With r2SCAN+rVV10, we obtain for the reaction Al-N + HBr → Al-Br + H-N of one molecule with one Al-N bond in a-AlN (at one 1.84 Å bond picked for a low transition state and for a low product, with the attacked Al bonded to 4 N, and the leaving N to 3 Al at angles of 104° and 120° to the bond, in the product) (remark: a learned potential made the glass; other bonds change too; the molecule falls apart with no barrier; the attacked bond doesn't fully break) a distance from the attacked Al to the leaving N of 1.95 Å, a distance from the attacked Al to the molecule's Br of 2.99 Å, a distance from the molecule's Br to the transferred H of 2.58 Å and a distance from the leaving N to the transferred H of 1.03 Å.